DFT results

[r²SCAN] GdAu3O6 [I41/a], (001) surface: ionization potential = 7.21 eV
[r²SCAN] calcite-type lutetium orthoborate, (10-14) slab: ionization potential = 6.52 eV
[r²SCAN] Lu1 O6 Ta1 Ti1 [P2_1/c], (101) slab: ionization potential = 7.57 eV
[r²SCAN] scandium(III) molybdate (Sc2Mo3O12) [R-3c], (01-12) slab: ionization potential = 8.55 eV
[r2SCAN+rVV10] PSe [P21/c], (100) surface: ionization potential = 5.66 eV
[r²SCAN] Na1 O2 Ta1 [P6_3/mmc], (0001) slab: ionization potential = 2.81 eV
[r2SCAN+rVV10] MgPdO3 [P21/c], (001) surface: ionization potential = 6.03 eV
[r2SCAN+U] tungstic oxide (WO3) [P6_3/m], (10-10) slab: ionization potential = 8.95 eV
[r2SCAN+U] CdMnAlF7 [P21/m], (021) surface: ionization potential = 6.75 eV
[r²SCAN] Al1 Ca1 N3 Ti1 [Cmcm], (132) slab: ionization potential = 5.07 eV
[r2SCAN+rVV10] PbSn2S5 [Pnma], (001) surface: ionization potential = 5.01 eV
[r²SCAN] rutile-type zirconium oxide, (110) slab: ionization potential = 7.46 eV
[r²SCAN] Bi1 Ga1 O4 [Cmmm], (311) slab: ionization potential = 6.00 eV
[r²SCAN] elpasolite-type Cs2AgInF6, (110) slab: ionization potential = 6.25 eV
[r²SCAN] 3C-aluminium nitride, (110) slab: ionization potential = 5.81 eV [observed: AlN (P63mc): ionisation energy = 9.5 eV (air-exposed epitaxial film, unchanged after sputter and anneal, synchrotron ARUPS)]
[r²SCAN] WB6O12 [R-3], (11-20) surface: ionization potential = 7.99 eV